First-principles data

compound	symmetry	theory	lowest optical-branch frequency at the BZ center (negative for an imaginary mode) [cm^-1]	orientation-averaged phonon thermal conductivity at 300 K [W m⁻¹ K⁻¹]	average κ_L at 300 K (isotopically pure) [W m⁻¹ K⁻¹]
InGa2Sb3	Pmm2, orthorhombic	PBEsol	35.72	11.19	11.28